ThAlSi2 [P-3m1] | PBEsol | ratio of the largest to the smallest principal resistivity 3.51 | phonon-limited resistivity along the most conductive direction at 300 K 17.60 uOhm cm | line resistivity at 8 nm linewidth and 300 K (square cross-section) 30.3 uOhm cm | electron mean free time in the Drude model at 300 K 13.5 fs | PBEsol plasma energy 3.96 eV | Ziman resistivity ρ_e-ph at T = 77 K 3.11 uOhm cm
Tl5In(PO4)2 [P1] | r2SCAN+rVV10 | total magnetic moment per atom 0.00 μB per atom